Simulation summary

With HSE06 on r²SCAN geometries, we obtain for an H atom (of a hydroxyl; nearest O at 0.987 and 1.77 Å; its O has Ga at 1.89 Å (which has 4 O), In at 2.25 Å (6 O)) at interstitial H (charge -1; as a hydroxyl; nearest metals Ga at 2.5 Å, Ga at 2.7 Å, In at 2.8 Å, Ga at 3.2 Å and Zn at 3.2 Å) in non-crystalline InGaZnO4 (remark: such values missed their lab check, which had only other elements; a learned potential made the glass; it may ionize in a larger cell; metals trap two of the electrons, and in HSE06 such forms are almost never as stable as charge +1; includes a lasting rearrangement of the glass) a ²H quadrupole coupling constant C_Q of 0.229 MHz and a η (EFG) of 0.06.

Calculations on an H atom (of a hydroxyl; nearest O at 0.981 and 1.78 Å; its O has In at 2.07 Å (which has 4 O), In at 2.18 Å (5 O)) at interstitial H (charge +1; as a hydroxyl; nearest metals In at 2.6 Å, In at 2.7 Å, Ga at 2.8 Å, In at 2.8 Å and Ga at 2.9 Å) in amorphous In-Ga oxide (In:Ga = 1:1) with HSE06 on r²SCAN geometries (remark: such values missed their lab check, which had only other elements; a learned potential made the glass) yield a ²H quadrupole coupling constant C_Q of 0.241 MHz and a η (EFG) of 0.07.

Calculations on an H atom (neighbours Ga at 1.62 Å (which has 4 O), Ga at 1.70 Å (4 O); nearest O at 2.36 and 2.55 Å) at an O vacancy holding one H (charge -1; as H on metal; the missing O was bonded to 3 Ga; nearest metals Ga at 1.6 Å, Ga at 1.9 Å, Ga at 2.4 Å, Ga at 3.2 Å and Ga at 3.5 Å) in non-crystalline Ga2O3 with LAK on r²SCAN geometries (remark: such values missed their lab check, which had only other elements; a learned potential made the glass; metals trap two of the electrons, and in HSE06 such forms are almost never as stable as charge +1) yield a ²H quadrupole coupling constant C_Q of 0.094 MHz and a η (EFG) of 0.31.

With HSE06 on r²SCAN geometries, we obtain for an H atom (neighbours Zn at 1.64 Å (which has 4 O), In at 1.93 Å (5 O); nearest O at 2.60 and 2.65 Å) at an O vacancy holding one H (charge +1; as H on metal; the missing O was bonded to 1 In and 3 Zn; nearest metals Zn at 1.8 Å, In at 2.1 Å, Zn at 2.4 Å, Zn at 2.4 Å and In at 3.6 Å) in a-InGaZnO (In:Ga:Zn = 5:1:6) (remark: such values missed their lab check, which had only other elements; a learned potential made the glass) a ²H quadrupole coupling constant C_Q of 0.054 MHz and a η (EFG) of 0.55.

Calculations on an H atom (of a hydroxyl; nearest O at 0.973 and 2.34 Å; its O has Zn at 2.06 Å (which has 4 O), Zn at 2.21 Å (4 O), Zn at 2.30 Å (5 O)) at interstitial H (charge +1; as a hydroxyl; nearest metals Zn at 2.5 Å, Zn at 2.5 Å, Zn at 2.7 Å, Zn at 2.9 Å and Zn at 3.2 Å) in amorphous gallium zinc oxide with an atomic Ga:Zn ratio of 1:2 with LAK on r²SCAN geometries (remark: such values missed their lab check, which had only other elements; a learned potential made the glass; includes a lasting rearrangement of the glass) yield a ²H quadrupole coupling constant C_Q of 0.283 MHz and a η (EFG) of 0.03.

Calculations on an H atom (neighbours Ga at 1.60 Å (which has 3 O), Ga at 2.12 Å (4 O); nearest O at 2.48 and 2.58 Å) at interstitial H (charge -1; as H on metal; nearest metals Ga at 1.6 Å, Ga at 2.1 Å, Zn at 2.9 Å, Ga at 3.2 Å and Ga at 3.2 Å) in a-InGaZnO (In:Ga:Zn = 2:1:2) with LAK on r²SCAN geometries (remark: such values missed their lab check, which had only other elements; a learned potential made the glass; usually not the lowest form at this charge) yield a ²H quadrupole coupling constant C_Q of 0.080 MHz and a η (EFG) of 0.08.

Calculations on an H atom (neighbours In at 1.73 Å (which has 4 O); nearest O at 2.56 and 2.73 Å) at interstitial H (charge -1; as H on metal; nearest metals In at 1.7 Å, Zn at 2.8 Å, In at 3.1 Å, Ga at 3.2 Å and Ga at 3.2 Å) in a-InGaZnO (In:Ga:Zn = 3:2:1) with r2SCAN (remark: such values missed their lab check, which had only other elements; a learned potential made the glass; usually not the lowest form at this charge) yield a ²H quadrupole coupling constant C_Q of 0.060 MHz and a η (EFG) of 0.03.

Calculations on an H atom (neighbours In at 1.89 Å (which has 5 O), In at 2.00 Å (5 O); nearest O at 2.52 and 2.55 Å) at interstitial H (charge -1; as H on metal; nearest metals In at 1.9 Å, In at 2.0 Å, Zn at 2.5 Å, Ga at 2.7 Å and Zn at 3.1 Å) in a-InGaZnO (In:Ga:Zn = 2:2:1) with HSE06 on r²SCAN geometries (remark: such values missed their lab check, which had only other elements; a learned potential made the glass; usually not the lowest form at this charge; includes a lasting rearrangement of the glass) yield a ²H quadrupole coupling constant C_Q of 0.039 MHz and a η (EFG) of 0.78.

With r2SCAN, we obtain for an H atom (neighbours Ga at 1.64 Å (which has 3 O), Ga at 1.94 Å (4 O); nearest O at 2.60 and 2.78 Å) at an O vacancy holding one H (charge +1; as H on metal; the missing O was bonded to 2 Ga and 1 Zn; nearest metals Ga at 1.9 Å, Ga at 2.0 Å, Ga at 3.2 Å, Ga at 3.3 Å and Zn at 3.5 Å) in amorphous gallium zinc oxide with an atomic Ga:Zn ratio of 5:1 (remark: such values missed their lab check, which had only other elements; a learned potential made the glass) a ²H quadrupole coupling constant C_Q of 0.070 MHz and a η (EFG) of 0.14.

Calculations on an H atom (neighbours In at 1.94 Å (which has 4 O), In at 2.02 Å (4 O), In at 2.15 Å (5 O); nearest O at 2.46 and 2.76 Å) at an O vacancy holding two H (charge 0; as two H on metals; the missing O was bonded to 4 In; nearest metals In at 1.9 Å, In at 2.2 Å, In at 2.4 Å, In at 2.4 Å and Ga at 3.4 Å) in amorphous In-Ga-Zn oxide (In:Ga:Zn = 3:1:2) with r2SCAN (remark: such values missed their lab check, which had only other elements; a learned potential made the glass) yield a ²H quadrupole coupling constant C_Q of 0.041 MHz and a η (EFG) of 0.75.

Calculations on an H atom (of a hydroxyl; nearest O at 0.993 and 1.65 Å; its O has In at 2.20 Å (which has 4 O), In at 2.50 Å (6 O), In at 2.52 Å (6 O)) at interstitial H (charge -1; as a hydroxyl; nearest metals In at 2.3 Å, In at 2.6 Å, In at 2.7 Å, In at 2.8 Å and In at 3.0 Å) in non-crystalline In2O3 with HSE06 on r²SCAN geometries (remark: such values missed their lab check, which had only other elements; a learned potential made the glass; it may ionize in a larger cell; metals trap two of the electrons, and in HSE06 such forms are almost never as stable as charge +1; includes a lasting rearrangement of the glass) yield a ²H quadrupole coupling constant C_Q of 0.212 MHz and a η (EFG) of 0.11.

With LAK on r²SCAN geometries, we obtain for an H atom (neighbours Ga at 1.53 Å (which has 3 O); nearest O at 2.38 and 2.65 Å) at interstitial H (charge -1; as H on metal; nearest metals Ga at 1.5 Å, Ga at 2.8 Å, Ga at 3.1 Å, Ga at 3.3 Å and In at 3.4 Å) in amorphous indium gallium oxide with an atomic In:Ga ratio of 1:5 (remark: such values missed their lab check, which had only other elements; a learned potential made the glass; usually not the lowest form at this charge) a ²H quadrupole coupling constant C_Q of 0.085 MHz and a η (EFG) of 0.05.

With LAK on r²SCAN geometries, we obtain for an H atom (of a hydroxyl; nearest O at 0.991 and 1.78 Å; its O has Zn at 2.00 Å (which has 3 O), Zn at 2.11 Å (4 O), Zn at 2.16 Å (5 O)) at interstitial H (charge -1; as a hydroxyl; nearest metals Zn at 2.3 Å, Zn at 2.6 Å, Zn at 2.6 Å, In at 2.7 Å and Ga at 3.0 Å) in a-InGaZnO (In:Ga:Zn = 5:1:3) (remark: such values missed their lab check, which had only other elements; a learned potential made the glass; it may ionize in a larger cell; metals trap two of the electrons, and in HSE06 such forms are almost never as stable as charge +1) a ²H quadrupole coupling constant C_Q of 0.219 MHz and a η (EFG) of 0.05.

Calculations on an H atom (neighbours Ga at 1.64 Å (which has 3 O), Zn at 1.79 Å (3 O); nearest O at 2.73 and 2.77 Å) at an O vacancy holding one H (charge +1; as H on metal; the missing O was bonded to 1 Ga and 2 Zn; nearest metals Ga at 1.9 Å, Zn at 2.0 Å, Zn at 2.6 Å, Zn at 2.8 Å and Zn at 2.9 Å) in amorphous gallium zinc oxide with an atomic Ga:Zn ratio of 1:5 with r2SCAN (remark: such values missed their lab check, which had only other elements; a learned potential made the glass; includes a lasting rearrangement of the glass) yield a ²H quadrupole coupling constant C_Q of 0.074 MHz and a η (EFG) of 0.20.

Calculations on an H atom (of a hydroxyl; nearest O at 0.974 and 1.88 Å; its O has In at 2.06 Å (which has 5 O), In at 2.12 Å (6 O)) at interstitial H (charge -1; as a hydroxyl; nearest metals Zn at 2.2 Å, In at 2.4 Å, In at 2.6 Å, Ga at 2.7 Å and Zn at 3.2 Å) in a-InGaZnO (In:Ga:Zn = 4:1:1) with HSE06 on r²SCAN geometries (remark: such values missed their lab check, which had only other elements; a learned potential made the glass; the structure isn't a minimum in HSE06; metals trap two of the electrons, and in HSE06 such forms are almost never as stable as charge +1; includes a lasting rearrangement of the glass) yield a ²H quadrupole coupling constant C_Q of 0.263 MHz and a η (EFG) of 0.09.

Calculations on an H atom (of a hydroxyl; nearest O at 1.008 and 1.58 Å; its O has Ga at 1.87 Å (which has 4 O), Ga at 2.11 Å (6 O), Ga at 2.22 Å (5 O)) at an O vacancy holding two H (charge +2; as one H on metal and a hydroxyl; the missing O was bonded to 1 In and 2 Ga; nearest metals Ga at 1.6 Å, Ga at 2.0 Å, In at 2.6 Å, Ga at 3.2 Å and Ga at 3.3 Å) in a-InGaZnO (In:Ga:Zn = 1:4:1) with r2SCAN (remark: such values missed their lab check, which had only other elements; a learned potential made the glass) yield a ²H quadrupole coupling constant C_Q of 0.172 MHz and a η (EFG) of 0.08.

Calculations on an H atom (of a hydroxyl; nearest O at 0.972 and 2.11 Å; its O has Zn at 2.12 Å (which has 5 O), Zn at 2.14 Å (4 O), In at 2.25 Å (5 O)) at an O vacancy holding two H (charge +2; as one H on metal and a hydroxyl; the missing O was bonded to 1 In and 3 Zn; nearest metals Zn at 2.0 Å, Zn at 2.3 Å, Zn at 2.4 Å, In at 2.4 Å and Zn at 3.2 Å) in amorphous indium zinc oxide with an atomic In:Zn ratio of 1:3 with r2SCAN (remark: such values missed their lab check, which had only other elements; a learned potential made the glass) yield a ²H quadrupole coupling constant C_Q of 0.276 MHz and a η (EFG) of 0.04.

With r2SCAN, we obtain for an H atom (of a hydroxyl; nearest O at 0.967 and 2.74 Å; its O has Zn at 1.94 Å (which has 4 O), Zn at 2.14 Å (5 O), Zn at 2.16 Å (4 O)) at interstitial H (charge +1; as a hydroxyl; nearest metals Zn at 2.5 Å, Zn at 2.6 Å, Zn at 2.6 Å, Zn at 2.9 Å and Zn at 3.0 Å) in amorphous In-Ga-Zn oxide (In:Ga:Zn = 1:1:2) (remark: such values missed their lab check, which had only other elements; a learned potential made the glass; includes a lasting rearrangement of the glass) a ²H quadrupole coupling constant C_Q of 0.299 MHz and a η (EFG) of 0.03.

With r2SCAN, we obtain for an H atom (of a hydroxyl; nearest O at 1.003 and 1.65 Å; its O has In at 2.25 Å (which has 6 O), Ga at 2.28 Å (5 O), In at 2.29 Å (4 O)) at interstitial H (charge -1; as a hydroxyl; nearest metals In at 2.6 Å, In at 2.6 Å, In at 2.7 Å, Ga at 2.8 Å and Ga at 2.9 Å) in amorphous In-Ga oxide (In:Ga = 3:1) (remark: such values missed their lab check, which had only other elements; a learned potential made the glass; it may ionize in a larger cell; metals trap two of the electrons, and in HSE06 such forms are almost never as stable as charge +1) a ²H quadrupole coupling constant C_Q of 0.185 MHz and a η (EFG) of 0.06.

Calculations on an H atom (of a hydroxyl; nearest O at 1.005 and 1.72 Å; its O has In at 2.09 Å (which has 5 O), Zn at 2.21 Å (5 O), In at 2.24 Å (6 O)) at interstitial H (charge +1; as a hydroxyl; nearest metals In at 2.5 Å, In at 2.7 Å, In at 2.7 Å, Zn at 2.8 Å and Zn at 2.9 Å) in amorphous In-Zn oxide (In:Zn = 1:1) with LAK on r²SCAN geometries (remark: such values missed their lab check, which had only other elements; a learned potential made the glass; includes a lasting rearrangement of the glass) yield a ²H quadrupole coupling constant C_Q of 0.183 MHz and a η (EFG) of 0.13.

Calculations on an H atom (neighbours Zn at 1.61 Å (which has 3 O), Zn at 2.01 Å (4 O); nearest O at 2.33 and 2.59 Å) at interstitial H (charge -1; as H on metal; nearest metals Zn at 1.6 Å, Zn at 2.0 Å, Ga at 2.5 Å, In at 3.2 Å and In at 3.2 Å) in a-InGaZnO (In:Ga:Zn = 4:2:3) with r2SCAN (remark: such values missed their lab check, which had only other elements; a learned potential made the glass; usually not the lowest form at this charge) yield a ²H quadrupole coupling constant C_Q of 0.049 MHz and a η (EFG) of 0.24.

Calculations on an H atom (of a hydroxyl; nearest O at 0.970 and 2.48 Å; its O has Zn at 1.95 Å (which has 4 O), Zn at 1.95 Å (4 O), Zn at 2.35 Å (4 O)) at interstitial H (charge +1; as a hydroxyl; nearest metals Zn at 2.3 Å, Zn at 2.4 Å, Zn at 2.5 Å, Zn at 2.8 Å and Zn at 3.2 Å) in amorphous gallium zinc oxide with an atomic Ga:Zn ratio of 1:1 with HSE06 on r²SCAN geometries (remark: such values missed their lab check, which had only other elements; a learned potential made the glass) yield a ²H quadrupole coupling constant C_Q of 0.289 MHz and a η (EFG) of 0.04.

With HSE06 on r²SCAN geometries, we obtain for an H atom (neighbours Ga at 1.54 Å (which has 4 O); nearest O at 2.58 and 2.59 Å) at an O vacancy holding one H (charge -1; as H on metal; the missing O was bonded to 3 Ga; nearest metals Ga at 1.4 Å, Ga at 1.6 Å, Ga at 2.2 Å, Ga at 3.4 Å and Zn at 3.4 Å) in amorphous gallium zinc oxide with an atomic Ga:Zn ratio of 2:1 (remark: such values missed their lab check, which had only other elements; a learned potential made the glass; metals trap two of the electrons, and in HSE06 such forms are almost never as stable as charge +1) a ²H quadrupole coupling constant C_Q of 0.078 MHz and a η (EFG) of 0.01.

Calculations on an H atom (neighbours Ga at 1.53 Å (which has 3 O); nearest O at 2.53 and 2.70 Å) at an O vacancy holding one H (charge -1; as H on metal; the missing O was bonded to 3 Ga; nearest metals Ga at 1.6 Å, Ga at 1.8 Å, Ga at 2.1 Å, Ga at 3.4 Å and Ga at 3.6 Å) in amorphous In-Ga-Zn oxide (In:Ga:Zn = 1:3:2) with HSE06 on r²SCAN geometries (remark: such values missed their lab check, which had only other elements; a learned potential made the glass; metals trap two of the electrons, and in HSE06 such forms are almost never as stable as charge +1) yield a ²H quadrupole coupling constant C_Q of 0.084 MHz and a η (EFG) of 0.02.

With r2SCAN, we obtain for an H atom (of a hydroxyl; nearest O at 1.002 and 1.72 Å; its O has In at 2.10 Å (which has 4 O), In at 2.29 Å (6 O), In at 2.38 Å (6 O)) at interstitial H (charge +1; as a hydroxyl; nearest metals In at 2.5 Å, In at 2.7 Å, In at 2.8 Å, In at 2.8 Å and In at 2.9 Å) in amorphous indium zinc oxide with an atomic In:Zn ratio of 5:1 (remark: such values missed their lab check, which had only other elements; a learned potential made the glass) a ²H quadrupole coupling constant C_Q of 0.191 MHz and a η (EFG) of 0.04.

With HSE06 on r²SCAN geometries, we obtain for an H atom (neighbours Ga at 1.62 Å (which has 3 O), In at 2.08 Å (5 O); nearest O at 2.61 and 2.65 Å) at an O vacancy holding one H (charge -1; as H on metal; the missing O was bonded to 2 In, 1 Ga and 1 Zn; nearest metals In at 1.5 Å, In at 1.8 Å, In at 2.6 Å, In at 2.8 Å and Ga at 3.4 Å) in amorphous In-Ga-Zn oxide (In:Ga:Zn = 2:3:1) (remark: such values missed their lab check, which had only other elements; a learned potential made the glass; metals trap two of the electrons, and in HSE06 such forms are almost never as stable as charge +1) a ²H quadrupole coupling constant C_Q of 0.080 MHz and a η (EFG) of 0.10.

Calculations on an H atom (of a hydroxyl; nearest O at 1.007 and 1.64 Å; its O has Zn at 2.00 Å (which has 5 O), In at 2.18 Å (6 O), In at 2.25 Å (6 O)) at interstitial H (charge +1; as a hydroxyl; nearest metals Ga at 2.4 Å, In at 2.5 Å, Zn at 2.6 Å, In at 2.6 Å and Zn at 3.0 Å) in amorphous In-Ga-Zn oxide (In:Ga:Zn = 2:1:1) with LAK on r²SCAN geometries (remark: such values missed their lab check, which had only other elements; a learned potential made the glass) yield a ²H quadrupole coupling constant C_Q of 0.172 MHz and a η (EFG) of 0.06.